DFT results

* a-InGaZnO4 (cooling rate 270 K/ps), In atom (bonded to 6 O; 3.33 Å from the defect) at an O vacancy holding one H (charge +1; as H on metal; the missing O was bonded to 1 In and 3 Zn; nearest metals Zn at 1.9 Å, Zn at 2.3 Å, In at 2.6 Å, Zn at 2.9 Å and Ga at 3.2 Å): r2SCAN (remark: such values missed their lab check, which had only other elements; a learned potential made the glass; includes a lasting rearrangement of the glass) C_Q (e²qQ/h) of ¹¹⁵In 277 MHz, ηQ 0.33
* amorphous InGaZnO_x (In/Ga/Zn molar ratio 2/1/1), In atom (bonded to 6 O at 2.07 to 2.40 Å), non-defective cell, melt-quench realization 7: r2SCAN (remark: such values missed their lab check, which had only other elements; a learned potential made the glass) C_Q (e²qQ/h) of ¹¹⁵In -218 MHz, ηQ 0.64
* amorphous In-Ga-Zn oxide (In:Ga:Zn = 1:2:1), In atom (bonded to 5 O; 3.76 Å from the defect) at interstitial H (charge -1; as a hydroxyl; nearest metals Ga at 2.4 Å, Zn at 2.5 Å, Zn at 2.5 Å, In at 2.6 Å and Ga at 2.8 Å): HSE06 on r2SCAN geometries (remark: such values missed their lab check, which had only other elements; a learned potential made the glass; metals trap two of the electrons, and in HSE06 such forms are almost never as stable as charge +1) C_Q (e²qQ/h) of ¹¹⁵In -226 MHz
* amorphous InGaZnO_x (In/Ga/Zn molar ratio 5/1/3), In atom (bonded to 5 O; 2.83 Å from the defect) at interstitial H (charge +1; as a hydroxyl; nearest metals Zn at 2.3 Å, In at 2.6 Å, In at 2.7 Å, In at 2.8 Å and In at 2.9 Å): r2SCAN (remark: such values missed their lab check, which had only other elements; a learned potential made the glass) C_Q (e²qQ/h) of ¹¹⁵In -198 MHz, ηQ 0.77
* amorphous In-Ga-O with In:Ga = 1:2, In atom (with a share of the trapped electrons; neighbours O at 2.10, 2.14, 2.39 and 2.49 Å; nearest metal Ga at 2.75 Å; 1.9 Å from the defect) at an O vacancy (charge 0; the missing O was bonded to 2 In and 1 Ga; nearest metals Ga at 1.6 Å, In at 1.9 Å, In at 2.4 Å, Ga at 3.0 Å and Ga at 3.4 Å): HSE06 on r2SCAN geometries (remark: such values missed their lab check, which had only other elements; a learned potential made the glass) C_Q (e²qQ/h) of ¹¹⁵In -387 MHz, ηQ 0.71
* amorphous InGaZnO_x (In/Ga/Zn molar ratio 1/1/2), In atom (with a share of the trapped electrons; neighbours O at 2.10, 2.10, 2.12 and 2.13 Å; nearest metal In at 2.93 Å; 2.44 Å from the defect) at an O vacancy (charge 0; the missing O was bonded to 2 In and 1 Ga; nearest metals In at 2.0 Å, In at 2.4 Å, Ga at 2.6 Å, Zn at 3.1 Å and In at 3.8 Å): HSE06 on r2SCAN geometries (remark: such values missed their lab check, which had only other elements; a learned potential made the glass) C_Q (e²qQ/h) of ¹¹⁵In 95 MHz, ηQ 0.35
* amorphous In-Ga-Zn oxide (In:Ga:Zn = 3:1:1), In atom (bonded to 5 O at 2.10 to 2.25 Å), defect-free, quenched sample 2: r2SCAN (remark: such values missed their lab check, which had only other elements; a learned potential made the glass) C_Q (e²qQ/h) of ¹¹⁵In -171 MHz, ηQ 0.09
* amorphous In-Ga-O with In:Ga = 3:1, In atom (bonded to 6 O at 2.16 to 2.29 Å), non-defective cell, melt-quench realization 3: HSE06 on r2SCAN geometries (remark: such values missed their lab check, which had only other elements; a learned potential made the glass) C_Q (e²qQ/h) of ¹¹⁵In 217 MHz